Computed values

r²SCAN gives wurtzite GaN doped with 4.17% Dy on the cation sites (σ = 0, single SQS configuration, Ga₄₆Dy₂N₄₈) (remark: not checked against measurements) an electromechanical coupling coefficient k_t² of 1.9 %.
DD-r2SCAN predicts that tellurium substituting for oxygen in monoclinic HfO₂ (O site with Hf coordination number 4 and average bond distance 2.20 Å, supercell moment 1 μB for charge +3, 0 μB for charge +2, metastable atomic arrangement for charge +2) (remark: it has rearranged away from the named sites; one charge is never the lowest (negative U); the host also self-traps holes; such barriers missed their lab check, and real ones can be far lower) has a classical hole-capture energy barrier from the crossing of the configuration-coordinate curves, initial charge +2 of 0.78 eV and a ΔEb for h⁺ capture (Marcus), initial charge state +2 of 0.43 eV.
LDA predicts that TiO₂ in the rutile structure with Nd on 1 of the Ti sites and H on 1 of the interstitial sites in 8 formula units (configuration: lowest energy found, geometry: stress-free, space group: P1, axes: ideal rutile with a ≤ b, single domain, 0 K, fixed strain) (remark: the same calculation in r2SCAN+rVV10 missed its lab check; the rutile cell is partly reconstructed; the cell is polar, so this may be a frozen ferroelectric's response; undoped rutile TiO2 comes out much too soft) has an avg. static dielectric constant κ of 49.4, an a-axis static dielectric constant of 41.0, a b-axis static dielectric constant of 47.3 and a c-axis static κ of 59.8.
r²SCAN gives the C_i–S_Cu defect pair in Cu (Fm-3m) (supercell of 108 sites, d_pair = 1.75 Å, no host neighbors in common, CN(C–Cu) = 4) a relaxation volume change ΔV_rel on pairing of -1.5 Å3, a largest displacement among the host lattice atoms of 0.13 angstrom, a QTAIM atomic charge q(C) of -0.77 e, a minimum C-Cu distance of 1.98 angstrom, a QTAIM atomic charge q(S) of -0.42 e and a minimum S-Cu distance of 2.24 angstrom.